Computed values

germanium (100) (clean p(2×2) asymmetric-dimer starting surface, HF uptake 6.3 nm⁻²), recoil ejection of GeF2 from the surface, one run with GeF2 recoiling as a unit at an initial 3.928 eV along the outward normal, bound to the surface by 2 Ge–Ge bonds, its Ge starting 3.38 Å below the uppermost atom, 1.28 nm² supercell at 0 K by r2SCAN molecular dynamics -> largest displacement in the slab (as the GeF2 comes clear) 2.48 Å
single interstitial Sn atom in a-Ir45Ta55, largest-void insertion with ionic relaxation, mean of the per-site values by PBEsol on r2SCAN geometries (remark: not checked against measurements; a learned potential made the glass) -> solution energy (against bulk Sn) 0.67 eV
one Ar atom on free-standing monolayer 1H-MoS2 with a vacancy of one Mo and three of its S neighbours (cut from the upper face), physisorbed above the sheet, at its energy minimum by r2SCAN+rVV10 (remark: the defect has reconstructed, with an atom moved to another site) -> height above the sheet's mid-plane 3.77 Å, lateral distance from the defect's centre 2.74 Å, Bader charge of Ar 0.00 e, shortest distance from the guest Ar to the sheet's S 3.53 Å, largest displacement of an atom of the sheet 2.27 Å, net spin moment 0.00 μB
diamond(001)-2x1, H-covered except at the site, reaction C2H4(g) → C2H4* (addition to dangling bonds; one C atom bonds to each site) at the two atoms of one dimer (bare C and bare C), surface cell area 1.01 nm² by r2SCAN+rVV10 (remark: this method missed its lab check on barriers) -> activation barrier (from the adsorbed state) 1.56 eV, transition-state energy (relative to the separated reactants) 1.34 eV, reverse barrier 4.52 eV, overall barrier (largest rise from any state to a later one) 1.56 eV
manganese-doped silicon (Fd-3m) with a substitutional dopant concentration of 7.7×10²⁰ cm⁻³ (1.56 at.%), ordered neutral dopants, r2SCAN lattice parameters of the pristine host, site symmetry -43m, spin-orbit coupling neglected by TASK on r2SCAN geometries (remark: not checked against measurements; its carriers are neither clearly free nor bound; the valence band edge is ill-defined) -> shift on doping of the lowest level into which the valence band edge splits (majority spin) -0.396 eV, spectral weight of the lowest level into which the valence band edge splits (majority spin) 51 %, shift on doping of the second-lowest level into which the valence band edge splits (majority spin) 0.686 eV, spectral weight of the second-lowest level into which the valence band edge splits (majority spin) 46 %
dissociation of adsorbed HCOOH to adsorbed CHOH and O on Ru(0001) with 2.5 preadsorbed acetylacetonate ligands per nm², 1.59 nm² cell, acac: acetylacetonate by r2SCAN+rVV10//rev-vdW-DF2 (remark: not checked against measurements) -> reaction energy (each species adsorbed separately) -0.79 eV
the reaction MoH2Cp2* → MoH2(Cp)* + (Cp)* on Mo(321) precovered with 10.8 O per nm², 1.67 nm² cell by optB88-vdW//rev-vdW-DF2 (remark: the same calculation in rev-vdW-DF2 missed its lab check on clean surfaces' barriers; the saddle has no imaginary mode on a rigid slab) -> energy of the transition state relative to the gas-phase reactant -2.00 eV, energy of the transition state less that on the clean surface, both relative to the gas 2.34 eV
amorphous 1:1:2 indium-gallium-zinc oxide, Ga atom (bonded to 4 O; 3.15 Å from the defect) at interstitial H (charge -1; as H on metal; nearest metals Zn at 1.6 Å, Zn at 1.9 Å, Ga at 2.5 Å, Zn at 2.6 Å and Ga at 3.0 Å) by DFT-r2SCAN (remark: such values missed their lab check; a learned potential made the glass; usually not the lowest form at this charge) -> quadrupole coupling C_Q of ⁷¹Ga -7.2 MHz, field-gradient asymmetry η 0.75